We ran a search for surface states (r²SCAN) on cadmium tin phosphide chalcopyrite (remark: may differ on a face or cut of like energy) and found that its calculated intrusion of empty surface bands into the bulk gap is 0.00 eV, its calculated energy by which filled surface states extend into the bandgap is 0.00 eV and its calculated energy range of the band gap covered by surface states is 0.00 eV. We ran a search for surface states (r²SCAN) on Hg2SiO4 (Pnma, No. 62) and found that its calculated intrusion of empty surface bands into the bulk gap is 0.00 eV, its calculated energy by which filled surface states extend into the bandgap is 0.01 eV and its calculated energy range of the band gap covered by surface states is 0.01 eV. When alpha-strontium metatantalate is calculated with a search for surface states (r²SCAN), the calculated intrusion of empty surface bands into the bulk gap is 0.00 eV, the calculated energy by which filled surface states extend into the bandgap is 0.50 eV and the calculated energy range of the band gap covered by surface states is 0.50 eV. When cubic lead zirconate is calculated with a search for surface states (r²SCAN) (remark: a learned potential puts a cut that couldn't be used 0.29 J/m² lower; the crystal distorts in a learned potential), the calculated intrusion of empty surface bands into the bulk gap is 0.01 eV, the calculated energy by which filled surface states extend into the bandgap is 0.57 eV and the calculated energy range of the band gap covered by surface states is 0.58 eV. We ran a search for surface states (r²SCAN) on calcium orthostannate (Pbam, No. 55) (remark: may differ on a face or cut of like energy) and found that its calculated intrusion of empty surface bands into the bulk gap is 0.12 eV, its calculated energy by which filled surface states extend into the bandgap is 0.53 eV and its calculated energy range of the band gap covered by surface states is 0.65 eV. We ran a search for surface states (r²SCAN) on CaMgGe2O6 (C2/c, No. 15) (remark: may differ on a face or cut of like energy) and found that its calculated intrusion of empty surface bands into the bulk gap is 0.00 eV, its calculated energy by which filled surface states extend into the bandgap is 0.31 eV and its calculated energy range of the band gap covered by surface states is 0.31 eV. We ran a search for surface states (r²SCAN) on Ba4In6O13 (Iba2, No. 45) (remark: may differ on a face or cut of like energy) and found that its calculated intrusion of empty surface bands into the bulk gap is 0.00 eV, its calculated energy by which filled surface states extend into the bandgap is 0.00 eV and its calculated energy range of the band gap covered by surface states is 0.00 eV. When Hf3SnO8 (P2, No. 3) is calculated with a search for surface states (r²SCAN), the calculated intrusion of empty surface bands into the bulk gap is 0.45 eV, the calculated energy by which filled surface states extend into the bandgap is 0.58 eV and the calculated energy range of the band gap covered by surface states is 1.03 eV. We ran a search for surface states (r²SCAN) on Ag2CdSiTe2S2 (C2, No. 5) (remark: may differ on a face or cut of like energy) and found that its calculated intrusion of empty surface bands into the bulk gap is 0.00 eV, its calculated energy by which filled surface states extend into the bandgap is 0.00 eV and its calculated energy range of the band gap covered by surface states is 0.00 eV. When ordered CdTe0.875Se0.125 (F-43m, No. 216) is calculated with a search for surface states (r²SCAN+rVV10), the calculated intrusion of empty surface bands into the bulk gap is 0.00 eV, the calculated energy by which filled surface states extend into the bandgap is 0.00 eV and the calculated energy range of the band gap covered by surface states is 0.00 eV. We ran a search for surface states (r²SCAN+rVV10) on ordered Mg0.6Zn0.4Te (I-4m2, No. 119) (remark: may differ on a face or cut of like energy) and found that its calculated intrusion of empty surface bands into the bulk gap is 0.00 eV, its calculated energy by which filled surface states extend into the bandgap is 0.00 eV and its calculated energy range of the band gap covered by surface states is 0.00 eV. When BaLaAgTe3 (Pnma, No. 62) is calculated with a search for surface states (r²SCAN+rVV10) (remark: may differ on a face or cut of like energy), the calculated intrusion of empty surface bands into the bulk gap is 0.00 eV, the calculated energy by which filled surface states extend into the bandgap is 0.31 eV and the calculated energy range of the band gap covered by surface states is 0.31 eV.